First-principles data

r2SCAN+SOC run on MoVC (Pca2_1, #29), substitutional S on the C site, 1 of 8 replaced finished: electronic DOS in a window of about ±0.4 eV centered on the Fermi energy = 0.595 states/eV per atom
r²SCAN run on IrBaGe (P2_13, #198), substitutional Ca on the Ba site, 1 of 8 replaced (remark: doubtful: the result may have an error that comes from the set-up or the analysis) finished: ⟨d_NN⟩ (dopant site, 11-fold coordination) = 3.416 Å
r2SCAN+SOC run on SnGe2Si4 (R3m), neutral Si vacancy (site 2 of 8), 42-atom cell, from the pure elements (remark: doubtful: it includes the strain energy of another functional's geometry) finished: formation energy = 1.41 eV
r²SCAN run on MnNaRb2H6 (P-3m1, #164) finished: average volume per atom = 17.5 Å³/atom